formula, space group, theory, remark, net magnetization [μB per atom], experiment
MgTi3CN3, Pm-3m, r2SCAN, -, 0.00, -
Mg(OH)2·H2O, "P21, No. 4", r²SCAN+D3, -, 0.00, -
Sr2MnReO6, "P21/c, No. 14", r2SCAN, -, 0.37, "saturation moment per atom = 0.28 μB (double perovskite, 4.2 K, at 5 T)"
KNa2VO4, "Ama2, No. 40", r2SCAN, -, 0.00, -
RaFeO3, "P63mc, No. 186", r²SCAN+U, -, 0.00, -
TlAgCd2Se4, "I-4, No. 82", r²SCAN+rVV10, -, 0.00, -
Th3Pd5, "P-62m, No. 189", r2SCAN, -, 0.00, -
Pt2SnSb, "P-6m2, No. 187", r2SCAN, -, 0.00, -
NaSnN, P63mc, PBE, -, 0.00, -
LiSrP7, "P213, No. 198", r²SCANh, -, 0.00, -
Ti3NbSb2, "Immm, No. 71", PBE, -, 0.00, -
GdIrSn, "P-62m, No. 189", r²SCAN+rVV10, the magnetic order is undecided, 2.43, -
CsCeCuTe3, "Cmcm, No. 63", PBE, -, 0.00, -
KTlS2, "I4/mcm, No. 140", HSE06, -, 0.00, -
TlBr, "F-43m, No. 216", r²SCAN+rVV10, -, 0.00, -
TlOCl, "P4/nmm, No. 129", optB86b-vdW, -, 0.00, -
SrAlF5, "Cmcm, No. 63", r2SCAN, -, 0.00, -
Cs2CoO3, "C2/m, No. 12", r²SCAN+rVV10, -, 0.00, -
BaAlBO4, P31c, r2SCAN, -, 0.00, -
LiPmO2, P4/mmm, r2SCAN, 4f moments left out, 0.00, -
Lu3Ni, "Pnma, No. 62", PBE, -, 0.00, -
K2V4O9, "P-1, No. 2", r²SCAN+U, -, 0.00, -
SbBO4, "I-4, No. 82", r2SCAN, -, 0.00, -
Zr2TaTe2, "I4/mmm, No. 139", r²SCAN+rVV10, -, 0.00, -